Simulation summary

r2SCAN predicts that LaNi5Ge3 in Cmcm has an E<sub>form</sub> of -0.52 eV/atom.
r2SCANh gives InBiCa<sub>2</sub>O<sub>6</sub> in R-3, rhombohedral an E<sub>form</sub> of -2.11 eV/atom.
r2SCAN+U predicts that MnNi<sub>4</sub>O<sub>5</sub> in P6<sub>3</sub>/mmc, hexagonal has an E<sub>form</sub> of -1.35 eV/atom.
r2SCAN gives UCa<sub>7</sub>P<sub>2</sub> in R-3m, rhombohedral an E<sub>form</sub> of -0.57 eV/atom.
r2SCAN predicts that CoThSi in I4<sub>1</sub>md, tetragonal has an E<sub>form</sub> of -0.61 eV/atom.
r2SCAN+rVV10 gives K<sub>2</sub>SbAs<sub>3</sub>Te<sub>2</sub> in P-1, triclinic an E<sub>form</sub> of -0.51 eV/atom.
r2SCAN+U gives V<sub>2</sub>Cr<sub>2</sub>O<sub>7</sub> in P-1, triclinic an E<sub>form</sub> of -2.41 eV/atom.
PBE predicts that RhBe in Pm-3m has an E<sub>form</sub> of -0.60 eV/atom.
r2SCAN gives Cr5O8 in P-1 an E<sub>form</sub> of -2.36 eV/atom.
r2SCAN+U gives IrFeLaO<sub>6</sub> in P2<sub>1</sub>/m, monoclinic an E<sub>form</sub> of -1.90 eV/atom.
r2SCAN predicts that Os<sub>2</sub>YbSi in Cmcm, orthorhombic has an E<sub>form</sub> of -0.26 eV/atom.
r2SCAN+rVV10 gives TcBaO<sub>3</sub>Cl<sub>3</sub> in P31c, trigonal an E<sub>form</sub> of -1.87 eV/atom.
PBE gives Sm<sub>3</sub>B<sub>4</sub>N in R-3m, rhombohedral an E<sub>form</sub> of -0.63 eV/atom.
r2SCAN gives VTaC<sub>2</sub> in R-3m, rhombohedral an E<sub>form</sub> of -0.58 eV/atom.
r2SCAN+U predicts that MnCd<sub>2</sub>I<sub>6</sub> in Pm, monoclinic has an E<sub>form</sub> of -0.74 eV/atom.
PBE gives Hf<sub>2</sub>UB<sub>6</sub> in P6/mmm, hexagonal an E<sub>form</sub> of -0.88 eV/atom.
r2SCAN gives CrNaKO<sub>4</sub> in P-3, trigonal an E<sub>form</sub> of -2.08 eV/atom.
r2SCAN+rVV10 predicts that WTa<sub>2</sub>C<sub>2</sub>Te<sub>2</sub> in P-3m1, trigonal has an E<sub>form</sub> of -0.19 eV/atom.
r2SCAN predicts that LiTaSe2 in P-6m2 has an E<sub>form</sub> of -1.02 eV/atom.
PBE predicts that NbRu3Sn2 in P-3m1 has an E<sub>form</sub> of -0.14 eV/atom.
r2SCAN predicts that titanium monohydride in R-3m, rhombohedral has an E<sub>form</sub> of -0.36 eV/atom.
r2SCAN gives Co<sub>4</sub>Fe<sub>9</sub>Y<sub>6</sub>Sb in I4/mcm, tetragonal an E<sub>form</sub> of -0.22 eV/atom.
r2SCAN+rVV10 predicts that SrHCl in P4/nmm has an E<sub>form</sub> of -1.88 eV/atom.
r2SCAN predicts that TcSr<sub>2</sub>CsO<sub>6</sub> in R3, rhombohedral has an E<sub>form</sub> of -2.23 eV/atom.